Crystal  Case  Method  Remark  Result
Si₂Cl₆ coadsorbed with a pre-existing acetylacetonate adlayer (2.6 acac per nm²) on a Co/Si-terminated CoSi(100) slab  1.56 nm² cell, acac: acetylacetonate  rev-vdW-DF2  -  longest Cl-Si bond length within the adsorbate 2.05 Å; Si-Si bond length within the adsorbate 2.35 Å
SiCl₄ adsorbed on the Si-terminated Mo₃Si(110) surface pre-covered by 16.3 O nm⁻²  simulation cell of 1.35 nm² in the surface plane  rev-vdW-DF2  the surface itself rearranges; the layer rearranges into a lower form than its reference; the search may have missed a lower arrangement of the layer; may include a further rebuilding of the surface  longest Cl-Si bond length within the adsorbate 2.05 Å
SiHCl3 adsorbed on Si-terminated tetragonal MoSi2(112) precovered with 4.0 N(CH3)2 per nm²  1.24 nm² cell  rev-vdW-DF2  -  longest Cl-Si bond length within the adsorbate 2.05 Å; Si-H bond length within the adsorbate 1.48 Å
Si2Cl6 adsorbed on Si-terminated PtSi(011) (axes b < a < c) precovered with 15.8 Si per nm²  1.58 nm² cell  rev-vdW-DF2  the search may have missed a lower arrangement of the layer  longest Cl-Si bond length within the adsorbate 2.06 Å; Si-Si bond length within the adsorbate 2.37 Å